We ran Boltzmann equation in r2SCAN on LaMgBiO (No. 129) (temperature: 300) and found that its directionally averaged lattice thermal conductivity κ_L at 300 K from the r2SCAN phonon BTE is 3.99 W/(m·K), its κ_lat along the lowest-conductivity axis (T = 300 K, r²SCAN) is 2.48 W/(m·K), its r2SCAN anisotropy ratio (max/min) of the lattice thermal conductivity κ_L at 300 K is 1.9, its mean relative phonon linewidth at 300 K (r2SCAN) is 2.5 % and its r2SCAN BTE coherent share of κ_lat at 300 K is 3.17 %.
We ran HSE06 on Ba3Ga3N5 (No. 2) and found that its calculated bandgap energy is 2.36 eV.
When CaPt4Sn12 (Im-3) is calculated with r2SCAN, the density ρ is 8.78 g/cc, the signed distance to the hull of all other phases (positive above) is 34 meV per atom, the crystal binding energy relative to isolated atoms is 4.11 eV atom⁻¹ and the DOS at the Fermi level is 0.46 per eV per atom.
We ran r2SCAN on ScBeB (P63/mmc) and found that its elastic modulus is 256 GPa.
We ran G₀W₀@r2SCAN on Au17Al12 (I-43m) (start: r²SCAN) and found that its excited-electron lifetime at 2 eV from one-shot GW is 10.8 fs, its G0W0 electron inelastic mean free path at 2 eV is 5.3 nm, its τ_h at 2 eV (G₀W₀) is 11.5 fs, its hole IMFP at 2 eV (G0W0) is 6.9 nm and its G0W0 electron inelastic mean free path at 5 eV is 1.7 nm.
When NaLaFe6Pt2Sb24 (No. 148) is calculated with r2SCAN, the r2SCAN electronic dielectric constant is 27.02.
When KCaLa(O2)F4 (No. 8) is calculated with HSE06 (remark: with a line 78% as strong at 956 cm⁻¹), the wavenumber of the strongest Raman band above 50 cm⁻¹ at the HSE06 level is 370 1/cm.
We ran r2SCAN+rVV10 on β-silicon carbide (temperature: 300, grain: 20) and found that its phonon thermal conductivity along the c axis at 300 K from r2SCAN Boltzmann transport calculations is 501.03 W/(m·K). Experimentally, SiC (F-43m) has a thermal conductivity of 490 W/(m K) (β (3C), single crystal, 300 K).